Simulation summary

Cu₃NiO₄ (Fmmm, orthorhombic) / rev-vdW-DF2 (remark: doubtful: it includes the strain energy of another functional's geometry) / energy of mixing ΔE_mix (reference states: CuO and NiO, both in space group P42/mmc) 1.941 meV atom⁻¹